- a-SiO2 with an OH site density of 4.1 sites/nm², reaction O-[C4H12NSi]* + AlMe2(OiPr) → O-AlMe(OiPr)* + [C4H12NSi]Me (AlMe2(OiPr) = isopropoxodimethylaluminium) at a full inhibitor layer of bis(dimethylamino)dimethylsilane (bound by SiMe2(NMe2)2 + H* → SiC4H12N* + C2H7N; 2.1 per nm²), less one molecule per cell,, supercell area 1.45 nm², p_gas = 10 Pa: transition-state theory on rev-vdW-DF2//r2SCAN+rVV10 (remark: not checked against measurements; one patch of a glass that a learned potential made; the reference layer relaxed to a lower form; the slab has a lower form; with estimated vibrations) log10(net TOF / s⁻¹) at 150 °C, without competing reactions -14.6, log10(net TOF / s⁻¹) at 250 °C, without competing reactions -11.2, log10(net TOF / s⁻¹) at 350 °C, without competing reactions -9.7